the gas-phase dissociation H2SO4 → SO2(OH) + OH, parent molecule: sulfuric acid by B2GP-PLYP-D3(BJ)//ωB97X-D3(BJ) (remark: not checked against measurements) => ΔE_diss(0 K) 3.75 eV
wurtzite CdSe (P63mc), Si on Se's site, with the pure elements as reservoirs by r²SCAN+rVV10 with HSE06 band edges (remark: not checked against measurements) => formation energy ΔEf with the Fermi level at the center of the bandgap 4.22 eV, most stable charge state with the Fermi level at midgap 0.00 e
amorphous oxide with a metal composition of In:Ga:Zn = 1:1:2, O atom (bonded to 1 In, 1 Ga and 1 Zn; 3.76 Å from the defect) at interstitial H (charge -1; as a hydroxyl; nearest metals In at 2.5 Å, In at 2.6 Å, In at 2.8 Å, Zn at 2.8 Å and Ga at 3.0 Å) by HSE06 on r²SCAN geometries (remark: such values missed their lab check; a learned potential made the glass; metals trap two of the electrons, and in HSE06 such forms are almost never as stable as charge +1; includes a lasting rearrangement of the glass) => NQCC C_Q for ¹⁷O 4.44 MHz
beta-Si3N4 (P6_3/m, no. 176), Al–C complex (Al_{Si}–C_{Si}), charge 0, spin 1/2, about C1 symmetry, nucleus: C with 3 N at 1.35 to 1.41 Å, part of the defect, 2.58 Å from the atom with the most spin by DD-PBE0 on HSE06 geometries => carbon-13 contact hyperfine coupling 0.15 MHz, b(¹³C) (where A∥ = a + 2b) 0.78 MHz, spin-up minus spin-down electron count in the atom's Voronoi cell -0.001 electrons